## α-Mg3Bi2 [P-3m1], (0001) surface, top layer Mg, then Bi
r2SCAN+rVV10 results
mean tensile surface stress (τ11 + τ22)/2: 0.1 N/m

## monoclinic Sr2Zn2As3 [C2/m], silicon at the arsenic position (Si_As), Wyckoff position 4i (0.11, 0, 0.96), at the chemical potential limit that most favours the defect
r2SCAN with HSE06 band edges results
ΔHf (EF = E_VBM + Eg/2): 1.77 eV

## Cu3POSe3 [Cm], (001) surface, ending in half a plane of Cu over Se, from the bulk band edges
DFT-r2SCAN results
IP: 4.50 eV

## ScInTe3 [Cmc21], N on Te's site, site 4a at 0 0.4 0.69
DFT-HSE06 results
E(1−/0) - E_VBM: 0.03 eV
E_CBM - E(1−/0): 1.13 eV

## G-phase Nb6Co16Si7, (111) surface, top layer 3 Si, then Co and, on the other side, top layer Co, then 3 Co
DFT-r2SCAN results
average surface formation energy: 2.68 J m⁻²
mean direction-averaged surface stress (tensile positive): 2.0 N/m

## Ba3N [P63/mcm], (21-30) surface, ending in half a plane of N over Ba
r2SCAN+rVV10 results
surface energy: 0.35 J m⁻²

## monoclinic K3Al2As3 [P2_1/m], carbon at the arsenic position (C_As), 2e (0.31, 0.25, 0.47)
r2SCAN+rVV10 with HSE06 band edges results
remark: further charges may be stable
N_unpaired (q = 0): 1
N_unpaired (q = -1): 0.00

## BaTe3 [P-421m], (100) surface, ending in Te over BaTe, from the bulk band edges
DFT-HSE06 results
IP: 5.67 eV

## rhombohedral Sr14Sn3As12 [R3], (10-11) surface, top layer Sr, then As, from the bulk band edges
DFT-HSE06 results
IP: 3.97 eV

## SrTiO3, diffusion of oxygen-site sulfur via oxygen vacancies, tetragonal, 2+ charge state
CCSD(T) embedded in RPA+ results
remark: this method missed its lab check
migration barrier in all three dimensions: 1.07 eV

## orthorhombic Ti5Si2P2 [Cmce], (110) surface, top layer half a layer of TiP, then TiP
DFT-r2SCAN results
work function φ: 4.30 eV

## monoclinic MgP2O6 [C2/c], fluorine at the oxygen position (F_O), Wyckoff position 8f (0.03, 0.38, 0.4)
r2SCAN with HSE06 band edges results
PL band width W(300 K) for hole capture by the -1 state: 0.97 eV